DFT results

formula & symmetry & functional & remark & K$_{0}$ [GPa] \\
\hline
KNiCl$_{3}$ & Pm$\bar{3}$m & PBEsol & not the ground state; doubtful & 53 \\